Task: estimate the harmonic transition-state theory on r2SCAN+rVV10//rev-vdW-DF2 result for *MoH2 + *H → *MoH + *H2 on MoSi2(10-11) (hexagonal, Si-terminated) (remark: the same calculation in rev-vdW-DF2 missed its lab check on barriers; the saddle is only one stage's, and another may be higher; DFT didn't follow the whole path).
Answer: log10 of the backward rate constant in s⁻¹ (300 °C, per site at unit coverages) 10.7

Q: What does harmonic transition-state theory on r2SCAN+rVV10//rev-vdW-DF2 give for the reaction Si2H6* → 2 SiH3* on Mo(110) precovered with 2.7 N(CH3)2 per nm² (1.12 nm² cell) (remark: the same calculation in rev-vdW-DF2 missed its lab check on clean surfaces' barriers; only an estimate, as no saddle converged; may be too fast, as any rise to the separated fragments isn't counted; a reactant or product has no intact minimum)?
A: The log10 of the backward rate constant in s⁻¹ (300 °C, per site at unit coverages) is -29.7.

Q: What does harmonic transition-state theory on RPBE//rev-vdW-DF2 give for O2* → 2 O* on acac-precovered Ru(0001) (1.9 acac/nm²) (1.59 nm² cell, acac: acetylacetonate) (remark: no saddle, as the path falls straight to the products)?
A: The log10 of the backward rate constant in s⁻¹ (300 °C, per site at unit coverages) is -14.1.